Calculated properties

Sc₆LiCd₂Ga₃ (Immm, #71) | DFT (PBEsol) | longitudinal speed of sound in a polycrystal: 5.108 km/s | transverse speed of sound in a polycrystal: 2.907 km/s | elastic Debye temperature: 358.7 K
ordered In₀.₅Al₀.₅P₀.₃₇₅As₀.₆₂₅ (Cm, #8) | DFT (PBEsol) | longitudinal speed of sound in a polycrystal: 5.074 km/s | transverse speed of sound in a polycrystal: 2.780 km/s | elastic Debye temperature: 318.7 K
ordered In₀.₅Al₀.₅P₀.₂₅Sb₀.₂₅As₀.₅ (Pm, #6) | DFT (PBEsol) | longitudinal speed of sound in a polycrystal: 4.700 km/s | transverse speed of sound in a polycrystal: 2.578 km/s | elastic Debye temperature: 288.3 K
NaAlSnTe₂Se₂ (C2, #5) | DFT (PBEsol) | longitudinal speed of sound in a polycrystal: 2.534 km/s | transverse speed of sound in a polycrystal: 1.333 km/s | elastic Debye temperature: 139.7 K
Nb₂CrRu (Fm3̄m, #225) | PET-OMAD-S (machine-learned potential) | longitudinal speed of sound in a polycrystal: 5.869 km/s | transverse speed of sound in a polycrystal: 2.904 km/s | elastic Debye temperature: 393.9 K
Zr3TiN (Pm-3m) | SevenNet-l3i5 (machine-learned potential) | longitudinal speed of sound in a polycrystal: 5.466 km/s | transverse speed of sound in a polycrystal: 2.433 km/s | elastic Debye temperature: 308.1 K
ZrIrCuIn (F4̄3m, #216) | MACE-MPA-0 (machine-learned potential) | longitudinal speed of sound in a polycrystal: 4.154 km/s | transverse speed of sound in a polycrystal: 1.816 km/s | elastic Debye temperature: 236.0 K
ordered AgBr₀.₅I₀.₇₅Cl₀.₇₅ (Cm, #8) | rVV10 | longitudinal speed of sound in a polycrystal: 2.493 km/s | transverse speed of sound in a polycrystal: 1.173 km/s | elastic Debye temperature: 127.7 K
C (Fd3̄m, #227) | DFT (r2SCAN) | longitudinal speed of sound in a polycrystal: 18.30 km/s | transverse speed of sound in a polycrystal: 12.46 km/s | elastic Debye temperature: 2270 K [experimental value: longitudinal speed of sound = 18.2 km/s (diamond, 298 K), transverse speed of sound = 12.8 km/s (diamond), Debye temperature = 1860 K (diamond, 3-layer polytype, calorimetric, fitted where Cm = half of 3R)]
Sr₃SbBr₃ (Pm3̄m, #221) | PET-MAD-S 1.6 (machine-learned potential) | longitudinal speed of sound in a polycrystal: 3.812 km/s | transverse speed of sound in a polycrystal: 2.295 km/s | elastic Debye temperature: 225.3 K
SrMgInAl₂ (Imm2, #44) | DFT (PBEsol) | longitudinal speed of sound in a polycrystal: 4.942 km/s | transverse speed of sound in a polycrystal: 2.979 km/s | elastic Debye temperature: 338.6 K
half-Heusler NbIrSn | PET-OMAD-S (machine-learned potential) | longitudinal speed of sound in a polycrystal: 4.777 km/s | transverse speed of sound in a polycrystal: 2.305 km/s | elastic Debye temperature: 286.1 K